First-principles data

We ran r2SCAN+rVV10 on cubic K₂LiAlH₆ and found that its volume is 11.6 Å³ per atom.

When CaY₃Te₄ (Pm3̄m) is calculated with GGA-PBEsol, the energy of formation is -1.44 eV per atom.

When CdSn2O5 (C2/c) (bands: hse06, direction: fastest, kelvin: 300, field: 300, length: 50) is calculated with ensemble Monte Carlo (on r2SCAN's valleys corrected by HSE06), the maximum drift velocity of electrons is 2.70 10⁷ cm/s, the field at which electrons reach 90% of their maximum velocity is 230 kV/cm, the drift velocity of electrons at 300 kV/cm is 2.70 10⁷ cm/s, the mean energy of electrons at 300 kV/cm is 0.915 eV, the mean velocity of electrons over their first 50 nm at 300 kV/cm is 2.63 10⁷ cm/s and the electron mobility along the field by Monte Carlo is 290 cm²/(V s).

We ran r²SCAN on SrLa₄Ti₄O₁₅ (P3̄c1) and found that its static permittivity is 74.2. Experimentally, it has a static permittivity of 43.8 (at microwave frequency).

We ran r2SCAN+rVV10 on the (111) surface of NOF3 (Pnma) (remark: perhaps lowered by a distortion) and found that its surface energy is 0.04 J/m².

When Pt₂CrSe₂ (P2/c) is calculated with r2SCAN+rVV10, the largest atomic moment is 2.88 μB, the magnetisation is 0.00 T and the size of the spin polarisation at Fermi level is 0.00 %.

When PbGe₂Te₄ (R3̄m) is calculated with r²SCAN, the spin polarisation of the current, negative for the minority spin is 0.00 %, the lowest plasma frequency of any direction is 4.31 eV, the highest plasma frequency of any direction is 4.42 eV, the resistivity times mean free path is 16.0 10⁻¹⁶ Ω m², the resistivity times mean free path, along the best axis is 15.2 10⁻¹⁶ Ω m² and the resistivity times mean free path, along the worst axis is 16.4 10⁻¹⁶ Ω m².

We ran HSE06+D3 on B₂O₃ (P2₁2₁2₁) and found that its theoretical least direct gap is 6.94 eV, its density is 2.26 g/cm³ and its energy above competing phases is 87 meV/atom. Experiment gives B2O3 (amorphous) a density of 1.85 g/cm³ (annealed glass).

When GdAuO₃ (Pbcm) is calculated with r²SCAN, the energy of formation is -2.04 eV per atom.

When BaRhGeH (P4/nmm) is calculated with r²SCAN, the shear modulus is 31 GPa and the Young's modulus is 79 GPa.

When 4H-InN (P6₃mc) is calculated with Meep, on r2SCAN, the wire-grid extinction ratio at 193 nm is 40.7 dB and the wire-grid transmittance at 193 nm is 29 %.

When Co₄Ni₃Cu (P6̄m2) is calculated with GGA-PBEsol, the phonon-limited resistivity at 300 K along the best direction is 2.65 μΩ cm, the mean spin polarisation of a current that phonons alone scatter is 89 %, the size of the mean spin polarisation of a current that phonons alone scatter is 89 % and the largest spin polarisation along any direction of a current that phonons alone scatter is 90 %.

We ran r²SCAN on CaCu₂Ga₈ (I4/mmm) and found that its shear modulus is 35 GPa and its Young's modulus is 92 GPa.

We ran r2SCAN, harmonic on TiCo₄Be₃ (P4/mmm) (element: Co) and found that its root-mean-square displacement of Co along one axis at 298 K by r2SCAN is 0.06 Å.

We ran r²SCAN on KBa3Ti2Ta2O12 (P-4m2) and found that its spin polarisation of the current, negative for the minority spin is 0.00 %, its lowest plasma frequency of any direction is 2.47 eV, its highest plasma frequency of any direction is 2.47 eV, its resistivity times mean free path is 31.0 10⁻¹⁶ Ω m², its resistivity times mean free path, along the best axis is 31.0 10⁻¹⁶ Ω m² and its resistivity times mean free path, along the worst axis is 31.0 10⁻¹⁶ Ω m².

We ran r2SCAN+U on TiV₂O₆ (Pmn2₁) and found that its volume is 10.1 Å³ per atom.